{"compound": "monoclinic HfO2", "space_group": "#14", "system": "oxygen self-interstitial, spin-1/2 center with charge -1 and roughly C1 symmetry", "method": "DD-PBE0 on HSE06 geometries", "remark": "this charge is never the stable one", "net spin on all the Hf atoms [electrons]": -0.04, "net spin on all the O atoms [electrons]": 1.04}